## CdTaS2 (space group P63/mmc, No. 194), start: r²SCAN
G0W0@r2SCAN results
lifetime of electrons at 2 eV by G0W0: 7.5 fs
inelastic mean free path of electrons at 2 eV by G0W0: 4.9 nm
lifetime of holes at 2 eV by G0W0: 6.5 fs
inelastic mean free path of holes at 2 eV by G0W0: 2.2 nm
inelastic mean free path of electrons at 5 eV by G0W0: 0.7 nm

## Sn5Te4I (space group I4/m, No. 87), start: r²SCAN
G0W0@r2SCAN results
lifetime of electrons at 2 eV by G0W0: 6.2 fs
inelastic mean free path of electrons at 2 eV by G0W0: 5.8 nm
lifetime of holes at 2 eV by G0W0: 16.9 fs
inelastic mean free path of holes at 2 eV by G0W0: 9.3 nm
inelastic mean free path of electrons at 5 eV by G0W0: 1.7 nm

## LiTe3 (space group Im-3m, No. 229)
G0W0@r2SCAN results
lifetime of electrons at 2 eV by G0W0: 4.6 fs
inelastic mean free path of electrons at 2 eV by G0W0: 7.3 nm
inelastic mean free path of electrons at 5 eV by G0W0: 4.8 nm
lifetime of holes at 2 eV by G0W0: 3.1 fs
inelastic mean free path of holes at 2 eV by G0W0: 1.6 nm

## In5SnTe6 (space group P-3m1), start: r²SCAN
G0W0@r2SCAN results
lifetime of electrons at 2 eV by G0W0: 14.6 fs
inelastic mean free path of electrons at 2 eV by G0W0: 8.5 nm
lifetime of holes at 2 eV by G0W0: 8.7 fs
inelastic mean free path of holes at 2 eV by G0W0: 5.5 nm
inelastic mean free path of electrons at 5 eV by G0W0: 2.0 nm

## D03 Fe3Co (space group Fm-3m), start: r²SCAN
G0W0@r2SCAN results
lifetime of electrons at 2 eV by G0W0: 8.2 fs
inelastic mean free path of electrons at 2 eV by G0W0: 2.4 nm
lifetime of holes at 2 eV by G0W0: 6.8 fs
inelastic mean free path of holes at 2 eV by G0W0: 1.1 nm
inelastic mean free path of electrons at 5 eV by G0W0: 1.2 nm
ratio of majority to minority electrons' paths at 2 eV by G0W0: 12.2

## CaCu2Ga8 (space group I4/mmm, No. 139), start: r²SCAN
G0W0@r2SCAN results
lifetime of electrons at 2 eV by G0W0: 14.5 fs
inelastic mean free path of electrons at 2 eV by G0W0: 9.1 nm
lifetime of holes at 2 eV by G0W0: 11.6 fs
inelastic mean free path of holes at 2 eV by G0W0: 9.0 nm
inelastic mean free path of electrons at 5 eV by G0W0: 1.8 nm

## CuAuTe (space group Pnma, No. 62), start: r²SCAN
G0W0@r2SCAN results
lifetime of electrons at 2 eV by G0W0: 7.4 fs
inelastic mean free path of electrons at 2 eV by G0W0: 3.7 nm
lifetime of holes at 2 eV by G0W0: 9.9 fs
inelastic mean free path of holes at 2 eV by G0W0: 2.6 nm
inelastic mean free path of electrons at 5 eV by G0W0: 1.7 nm

## TlBi3 (space group Im-3m, No. 229)
G0W0@r2SCAN results
lifetime of electrons at 2 eV by G0W0: 6.2 fs
inelastic mean free path of electrons at 2 eV by G0W0: 8.2 nm
inelastic mean free path of electrons at 5 eV by G0W0: 2.5 nm
lifetime of holes at 2 eV by G0W0: 4.3 fs
inelastic mean free path of holes at 2 eV by G0W0: 4.4 nm

## LuHfC2 (space group R-3m)
G0W0@r2SCAN results
lifetime of electrons at 2 eV by G0W0: 9.1 fs
inelastic mean free path of electrons at 2 eV by G0W0: 8.7 nm
inelastic mean free path of electrons at 5 eV by G0W0: 2.5 nm
lifetime of holes at 2 eV by G0W0: 2.6 fs
inelastic mean free path of holes at 2 eV by G0W0: 0.7 nm

## Y2MgAu6 (space group I4/mmm, No. 139), start: r²SCAN
G0W0@r2SCAN results
lifetime of electrons at 2 eV by G0W0: 10.6 fs
inelastic mean free path of electrons at 2 eV by G0W0: 4.8 nm
lifetime of holes at 2 eV by G0W0: 11.1 fs
inelastic mean free path of holes at 2 eV by G0W0: 6.5 nm
inelastic mean free path of electrons at 5 eV by G0W0: 1.0 nm

## LuC (space group Fm-3m, No. 225)
G0W0@r2SCAN results
lifetime of electrons at 2 eV by G0W0: 4.0 fs
inelastic mean free path of electrons at 2 eV by G0W0: 3.6 nm
inelastic mean free path of electrons at 5 eV by G0W0: 2.3 nm
lifetime of holes at 2 eV by G0W0: 1.0 fs
inelastic mean free path of holes at 2 eV by G0W0: 0.5 nm

## ScHfTe3 (space group Imm2, No. 44), start: r²SCAN
G0W0@r2SCAN results
lifetime of electrons at 2 eV by G0W0: 1.9 fs
inelastic mean free path of electrons at 2 eV by G0W0: 0.5 nm
lifetime of holes at 2 eV by G0W0: 12.0 fs
inelastic mean free path of holes at 2 eV by G0W0: 4.1 nm
inelastic mean free path of electrons at 5 eV by G0W0: 1.0 nm

## Ag4CdSn (space group Amm2, No. 38), start: r²SCAN
G0W0@r2SCAN results
lifetime of electrons at 2 eV by G0W0: 17.2 fs
inelastic mean free path of electrons at 2 eV by G0W0: 15.4 nm
lifetime of holes at 2 eV by G0W0: 13.2 fs
inelastic mean free path of holes at 2 eV by G0W0: 12.2 nm
inelastic mean free path of electrons at 5 eV by G0W0: 3.7 nm

## Zr2Cl3 (space group P-3m1, No. 164), start: r²SCAN
G0W0@r2SCAN results
lifetime of electrons at 2 eV by G0W0: 10.3 fs
inelastic mean free path of electrons at 2 eV by G0W0: 3.8 nm
lifetime of holes at 2 eV by G0W0: 6.3 fs
inelastic mean free path of holes at 2 eV by G0W0: 0.6 nm
inelastic mean free path of electrons at 5 eV by G0W0: 0.6 nm

## TaNbN2 (space group P-6m2, No. 187)
G0W0@r2SCAN results
lifetime of electrons at 2 eV by G0W0: 23.9 fs
inelastic mean free path of electrons at 2 eV by G0W0: 15.0 nm
inelastic mean free path of electrons at 5 eV by G0W0: 1.5 nm
lifetime of holes at 2 eV by G0W0: 14.6 fs
inelastic mean free path of holes at 2 eV by G0W0: 7.1 nm

## BaScSi (space group P4/nmm, No. 129), start: r²SCAN
G0W0@r2SCAN results
lifetime of electrons at 2 eV by G0W0: 2.4 fs
inelastic mean free path of electrons at 2 eV by G0W0: 0.5 nm
lifetime of holes at 2 eV by G0W0: 5.1 fs
inelastic mean free path of holes at 2 eV by G0W0: 1.0 nm
inelastic mean free path of electrons at 5 eV by G0W0: 0.3 nm